HSE06 predicts that Sc2MoO6 in P321, no. 150 has a calculated Eg (direct) of 3.78 eV and a calculated Eg^SOC of 3.65 eV. r2SCAN gives the Pd4Cu3Al2(1 1 0) surface in I4/mmm, no. 139 a work function φ of 4.82 eV. r2SCAN with independent particles and HSE06's gap, where absorption reaches 1 per μm predicts that YAlGeO5 in Pbam, no. 55 (remark: by direct transitions alone, 0.12 eV above the indirect gap) has a photon energy at which the absorption coefficient reaches 1 μm⁻¹ of 6.19 eV. HSE06, with r2SCAN's spin-orbit correction gives β-TeO3 a calculated absorber energy bandgap (Eg) in the photodiode of 3.02 eV. r2SCAN predicts that ZrMoAl in Amm2, no. 38 has a ratio of the second-largest to the largest principal plasma energy of 0.99, an integrated solar absorptance A_sol of an optically flat surface of 38 %, a visible light transmittance of a film 10 nm thick of 19 %, a localized surface plasmon resonance quality factor −ε1/ε2 at 633 nm of 0.14, a 633 nm reflectivity of 61 % and a polarised reflectance contrast ΔR at 633 nm of 3 points. r2SCAN predicts that the gamma-Ga(1 1 1) surface has a surface energy σ of 0.59 J m⁻². Experimentally, Ga (Cmce) has a mean surface energy of 0.767 J/m² (283 to 293 K). Boltzmann equation in r2SCAN predicts that Li2CaGeO4 in I-42m, no. 121 has a relative coherence contribution to the lattice thermal conductivity at 300 K (BTE, r2SCAN) of 5.00 %, a max/min LTC anisotropy at 300 K (DFT-r2SCAN + BTE) of 1.55, a smallest principal value of the lattice thermal conductivity tensor at 300 K from the Boltzmann transport equation with r²SCAN of 5.67 W/(m·K), a r2SCAN BTE mode-averaged phonon linewidth normalized by frequency at 300 K of 1.90 % and an average lattice thermal conductivity at 300 K (r2SCAN) of 7.7 W/(m·K). r2SCAN gives BaMgZn2 in Pnma, no. 62 a mass per unit volume of 4.51 g cm⁻³, an energy relative to competing phases of 31 meV per atom, an atomisation energy per atom of 1.84 eV/atom and a density of states at the Fermi level of 0.49 per eV per atom. r2SCAN predicts that Ta2Nb2C3 in C2/m has a mass per unit volume of 11.11 g cm⁻³, an energy relative to competing phases of 9 meV per atom, an atomisation energy per atom of 8.04 eV/atom and a density of states at the Fermi level of 0.36 per eV per atom. r2SCAN+rVV10 for the defects, against the other code's G0W0 band edges predicts that Na3TeF in Pm-3m, no. 221 has a p-type limit of EF − EV(G0W0) of 0.65 eV and an n-type pinning energy below the G0W0 conduction band minimum of 0.43 eV. r2SCAN+D4 predicts that LaTa2SbO9 in Cmcm, no. 63 has a bulk modulus K of 142 GPa. r2SCAN+DMFT at 600 K with a fixed double counting gives Fe4CoAl2 in R-3m, no. 166 a relative change in resistivity for a tenfold reduction in the assumed scattering rate of 5 %, a thermoelectric power factor S²σ of the paramagnetic phase at 600 K from DMFT of 0.6 μW/(cm K²) and a paramagnetic DMFT electronic thermal conductivity at 600 K of 8.5 W/(m·K). r2SCAN+rVV10 gives Tm5Zn2Te2 in Cmce, no. 64 (remark: 4f moments left out; the magnetic order is undecided) a highest magnetic moment on any atom of 0.06 Bohr magnetons, a magnetization of 0.04 T, a magnitude of the spin polarization at the Fermi level of 42 % and an energy of the lowest non-ferromagnetic order relative to the ferromagnetic state of 1 meV per magnetic atom. r2SCAN predicts that the Cd3Ga2Te6(1 0 -2) surface in C2, no. 5 has a surface energy σ of 0.30 J m⁻². r2SCAN gives Ba3Al2O6 in P21/c, no. 14 (non-spin-polarized) a mass per unit volume of 5.21 g cm⁻³ and an atomisation energy per atom of 5.86 eV/atom. r2SCAN+rVV10 gives BaAgTeF in P4/nmm, no. 129 a bulk modulus K of 49 GPa.